First-principles data

Zn₃SeTe₂ in Cmc2₁, neutral Te vacancy defect (VTe) (site 2 of 2), 24-atom supercell
functional: PBEsol
calculated maximum gap around the Fermi energy: 1.047 eV
calculated highest occupied to lowest unoccupied eigenvalue gap: 1.047 eV